an O vacancy near the interface of amorphous SiO2 on β-Ga2O3(-201), 6.1 Å into the β-Ga2O3 from interface 2, at a site bonded to 4 Ga / HSE06 (remark: one site in one model; a metastable level; not converged with the cell's size; an unsure charge correction; this method missed its lab check) / ε(+2/+1) − E_VBM(β-Ga2O3) 3.51 eV / transition level below conduction band of β-Ga2O3 (+2/+1) 0.68 eV / +2/+1 trap level above the valence band edge of amorphous SiO2 3.92 eV / trap depth below the conduction band of amorphous SiO2, +2/+1 transition 3.55 eV